We ran optB88-vdW on Cu3SbTe4 [I-42m] and found that its electronic DOS in a window of about ±0.4 eV centered on the Fermi energy is 0.408 states/eV per atom.

When cubic NbRhCoGa [#216] is calculated with PBEsol, the electronic DOS in a window of about ±0.4 eV centered on the Fermi energy is 0.627 states/eV per atom, the degree of spin polarisation around E_F is -3.95 % and the largest local magnetic moment (spin contribution) is 1.369 Bohr magnetons.

When a neutral Al-on-Ru antisite (site 2 of 2) in Ru2CoAl3 [P4/nmm] (24-atom cell) is calculated with r2SCAN+rVV10, the electronic DOS in a window of about ±0.4 eV centered on the Fermi energy is 0.303 states/eV per atom.

When a neutral W vacancy in Ta4WC2N3 [P3m1] (40-atom cell) is calculated with r2SCAN+SOC, the electronic DOS in a window of about ±0.4 eV centered on the Fermi energy is 0.371 states/eV per atom.

When Ta8Nb2MoW [I4/mmm] is calculated with r²SCAN, the electronic DOS in a window of about ±0.4 eV centered on the Fermi energy is 1.105 states/eV per atom and the enthalpy of mixing ΔH_mix from the P4/mmm end members Ta4NbW and Ta4NbMo is 0.590 meV per atom.

When an In atom occupying a Mg lattice site (12-fold site) in triclinic Mg9LaGa3 [#2] (1 in 18) is calculated with r2SCAN+SOC, the electronic DOS in a window of about ±0.4 eV centered on the Fermi energy is 0.381 states/eV per atom.

We ran BEEF-vdW on orthorhombic ordered Hf2.5Ti1.5Zn [#38] and found that its electronic DOS in a window of about ±0.4 eV centered on the Fermi energy is 1.170 states/eV per atom.

When TaNb4Cu4Si4 [I4/m] is calculated with PBEsol, the electronic DOS in a window of about ±0.4 eV centered on the Fermi energy is 0.327 states/eV per atom.

When a Pb atom occupying a Si lattice site in tetragonal ScPd5Si [#123] (1 in 4) is calculated with PBEsol, the electronic DOS in a window of about ±0.4 eV centered on the Fermi energy is 0.245 states/eV per atom.

When a neutral Sb-on-Pd antisite (site 3 of 3) in Ca2Pd3Sb4 [I4/mmm] (36-atom cell) is calculated with rev-vdW-DF2, the electronic DOS in a window of about ±0.4 eV centered on the Fermi energy is 0.409 states/eV per atom.

We ran HSE06 on the neutral Ta vacancy (site 1 of 2) in rhombohedral Ta3V2C5 [#166] (40-atom cell) and found that its electronic DOS in a window of about ±0.4 eV centered on the Fermi energy is 0.252 states/eV per atom.

When orthorhombic Mo4Ni3 [#65] is calculated with HISS (remark: doubtful: the cells may be in different spin or electronic states, so their differences needn't come from the stated change), the electronic DOS in a window of about ±0.4 eV centered on the Fermi energy is 0.629 states/eV per atom.

We ran SOGGA on a Li atom occupying an Au lattice site (11-fold site) in trigonal CoAu2In2 [#156] (1 in 12) and found that its electronic DOS in a window of about ±0.4 eV centered on the Fermi energy is 0.825 states/eV per atom and its largest local magnetic moment (spin contribution) is 1.247 Bohr magnetons.

We ran HSE06 on the neutral La vacancy (12-fold site) in monoclinic La2Ag2Sn3 [#11] (28-atom cell) and found that its electronic DOS in a window of about ±0.4 eV centered on the Fermi energy is 0.293 states/eV per atom.

When triclinic Au3Cu7Ga4 [#2] is calculated with r2SCAN+SOC, the electronic DOS in a window of about ±0.4 eV centered on the Fermi energy is 0.286 states/eV per atom.

When Ni [Fm-3m] is calculated with vdW-DF-cx, the electronic DOS in a window of about ±0.4 eV centered on the Fermi energy is 1.520 states/eV per atom, the degree of spin polarisation around E_F is -66.50 % and the largest local magnetic moment (spin contribution) is 0.641 Bohr magnetons. In experiments on it, the ordered moment is 0.6 μB (fcc, for Ni, 0 K, neutron diffraction).

We ran LDA on a Hf atom occupying a vanadium lattice site (next to 3 Ge and 7 Si) in orthorhombic V2Mo2Ge3Si5 [#38] (1 in 6) and found that its electronic DOS in a window of about ±0.4 eV centered on the Fermi energy is 0.347 states/eV per atom.

We ran BEEF-vdW on monoclinic Ta2Re5 [#12] and found that its electronic DOS in a window of about ±0.4 eV centered on the Fermi energy is 0.726 states/eV per atom.

We ran HISS on Sc2AsO [R-3m] and found that its electronic DOS in a window of about ±0.4 eV centered on the Fermi energy is 0.303 states/eV per atom.

We ran MS-B86bl on neutral Co on the Ge site in orthorhombic Zr3Co4Ge2Si2 [#71] (33-atom cell) and found that its electronic DOS in a window of about ±0.4 eV centered on the Fermi energy is 0.711 states/eV per atom.

When Cu substituting for Ag in Mg2La3Ag [P4/mmm] (1 in 4) is calculated with v2-sregTM, the electronic DOS in a window of about ±0.4 eV centered on the Fermi energy is 1.071 states/eV per atom.

When the neutral La vacancy in hexagonal LaPtAs [#194] (24-atom cell) is calculated with r²SCAN, the electronic DOS in a window of about ±0.4 eV centered on the Fermi energy is 0.385 states/eV per atom.

We ran MS-B86bl on tetragonal Sc2TiRh5B2 [#127] and found that its electronic DOS in a window of about ±0.4 eV centered on the Fermi energy is 0.263 states/eV per atom.

We ran PBEsol on tetragonal W3B2 [#127] and found that its electronic DOS in a window of about ±0.4 eV centered on the Fermi energy is 0.437 states/eV per atom.

We ran PBEsol on a Te atom occupying a P lattice site in tetragonal Ta4CoP [#97] (1 in 4) and found that its electronic DOS in a window of about ±0.4 eV centered on the Fermi energy is 0.659 states/eV per atom.

We ran HSE06 on tetragonal Ru2GaP [#123] and found that its electronic DOS in a window of about ±0.4 eV centered on the Fermi energy is 0.170 states/eV per atom.

When Mg substituting for Zn (site 3 of 3) in SrCa2Zn9 [C2/m] (1 in 27) is calculated with SG4, the electronic DOS in a window of about ±0.4 eV centered on the Fermi energy is 0.437 states/eV per atom.

We ran LDA on a Fe atom occupying a Cu lattice site (site 2 of 4) in tetragonal Pt2Cu3 [#123] (16.7% Fe) and found that its electronic DOS in a window of about ±0.4 eV centered on the Fermi energy is 0.673 states/eV per atom, its degree of spin polarisation around E_F is -5.59 %, its net μ_spin per cell is 3.494 Bohr magnetons and its largest local magnetic moment (spin contribution) is 2.889 Bohr magnetons.

When La substituting for Hf (12-fold site) in Hf5Te4 [I4/m] (1 in 15) is calculated with r²SCAN, the electronic DOS in a window of about ±0.4 eV centered on the Fermi energy is 0.582 states/eV per atom.

We ran r²SCAN on neutral H at an interstitial site in tetragonal Ti5Ru4Al [#123] (40-atom cell) and found that its electronic DOS in a window of about ±0.4 eV centered on the Fermi energy is 0.469 states/eV per atom.

When η2-AlCu [#12] is calculated with rev-vdW-DF2, the electronic DOS in a window of about ±0.4 eV centered on the Fermi energy is 0.210 states/eV per atom.

We ran PBEsol on triclinic Zn7Ga3 [#2] and found that its electronic DOS in a window of about ±0.4 eV centered on the Fermi energy is 0.272 states/eV per atom.